Simulation summary

* Zr₂PtS₆ [#164], +3% [11̄00] uniaxial strain, lateral dimensions fixed: rVV10 strain-induced change in total energy 8.605 meV per atom, stress along the uniaxial loading direction (positive for tension) 4.131 GPa
* In₃AsS₃ [#8], +1.5% uniaxial strain parallel to [001]: GGA-PBEsol strain-induced change in total energy 0.862 meV per atom, stress along the uniaxial loading direction (positive for tension) 0.672 GPa
* Ca₄As₂BrI [#166], sheared by +4.5% between the [112̄0] and [11̄00] axes: SevenNet-0 (machine-learned potential) strain-induced change in total energy 3.204 meV per atom, shear stress σ_s 0.753 GPa
* 4H-silver, biaxially strained by -2% in the (0001) plane: DFT-LDA (remark: doubtful) strain-induced change in total energy 8.998 meV per atom
* Na₂LaScSeS₃ [#6], biaxially strained by +1% in the (010) plane: r²SCAN strain-induced change in total energy 1.370 meV per atom, avg. in-plane stress (+ = tension) 0.912 GPa
* Zn₃Ga₂Se₆ [#146], +2% [0001] uniaxial strain, lateral dimensions fixed: GGA-PBEsol strain-induced change in total energy 2.956 meV per atom, stress along the uniaxial loading direction (positive for tension) 1.990 GPa
* Ag2ZnSnS4 [I-42m], +1% biaxial strain in the (110) plane: PET-OMAD-S (machine-learned potential) strain-induced change in total energy 1.453 meV per atom, avg. in-plane stress (+ = tension) 1.019 GPa
* Cs2Al2P2S [C2/m], +2% biaxial strain in the (001) plane, other dimensions held: r²SCAN strain-induced change in total energy 6.149 meV per atom, avg. in-plane stress (+ = tension) 1.679 GPa
* Sr₂PtH₄ [#139], biaxially strained by +1% in the (001) plane: r2SCAN+D3(BJ) strain-induced change in total energy 0.888 meV per atom, avg. in-plane stress (+ = tension) 0.978 GPa
* Ga₅AlN₆ [#65], (001) biaxial strain, ε_∥ = +2%, ε_⊥ = 0: GFN1-xTB (tight binding) strain-induced change in total energy 7.397 meV per atom, avg. in-plane stress (+ = tension) 4.982 GPa
* Ta₂O₅ (tantalum pentoxide) [#59], -1.5% uniaxial strain parallel to [010]: GAM strain-induced change in total energy 2.144 meV per atom, stress along the uniaxial loading direction (positive for tension) -3.075 GPa
* CsZn4P3 [P4/mmm], +2.4% uniaxial strain along [001]: PBEsol+D3(BJ) strain-induced change in total energy 2.023 meV per atom, stress along the uniaxial loading direction (positive for tension) 1.395 GPa
* half-Heusler TiPtGe, biaxially strained by +3% in the (110) plane: mBEEF strain-induced change in total energy 27.55 meV per atom, avg. in-plane stress (+ = tension) 8.076 GPa
* CaMgZn₂Al [#119], biaxially strained by +0.75% in the (001) plane: PET-OMat-S (machine-learned potential) strain-induced change in total energy 0.407 meV per atom, avg. in-plane stress (+ = tension) 0.406 GPa
* MgHg2ZnSe4 [R3m], +0.8% uniaxial strain along [0001]: rVV10 strain-induced change in total energy 0.315 meV per atom, stress along the uniaxial loading direction (positive for tension) 0.447 GPa
* chalcopyrite GaAlN₂, (100) biaxial strain, ε_∥ = +2.4%, ε_⊥ = 0: MS-B86bl strain-induced change in total energy 15.16 meV per atom, avg. in-plane stress (+ = tension) 8.769 GPa
* LaPtIn₃ [#107], biaxially strained by -1% in the (001) plane: PET-OMAD-S (machine-learned potential) strain-induced change in total energy 1.862 meV per atom, avg. in-plane stress (+ = tension) -1.227 GPa
* Cs₂LiInCl₆ [#164], +1.5% [11̄00] uniaxial strain, lateral dimensions fixed: GGA-PBEsol strain-induced change in total energy 0.513 meV per atom, stress along the uniaxial loading direction (positive for tension) 0.379 GPa
* In₂Al₂PAs₃ [#115], biaxially strained by +2% in the (110) plane: PET-MAD-S 1.6+D3(BJ) (machine-learned potential) strain-induced change in total energy 5.532 meV per atom, avg. in-plane stress (+ = tension) 1.763 GPa
* Sn4STe3 [R-3m], +2% uniaxial strain along [11-20], other dimensions held: r²SCAN strain-induced change in total energy 2.826 meV per atom, stress along the uniaxial loading direction (positive for tension) 1.506 GPa
* coesite (silica), biaxially strained by +1% in the (010) plane: Vashishta (force field) strain-induced change in total energy 0.706 meV per atom, avg. in-plane stress (+ = tension) 0.956 GPa
* CaPtAs₂O₈ [#12], (001) biaxial strain, ε_∥ = +2%, ε_⊥ = 0: PET-MAD-S 1.6 (machine-learned potential) strain-induced change in total energy 6.052 meV per atom, avg. in-plane stress (+ = tension) 3.646 GPa
* BaPb₃S₄ [#65], -1.6% uniaxial strain parallel to [010]: GGA-PBEsol strain-induced change in total energy 3.086 meV per atom, stress along the uniaxial loading direction (positive for tension) -2.348 GPa
* Be5Pt [F-43m], -3.6% biaxial strain in the (001) plane, other dimensions held: MS2 strain-induced change in total energy 37.35 meV per atom, avg. in-plane stress (+ = tension) -19.98 GPa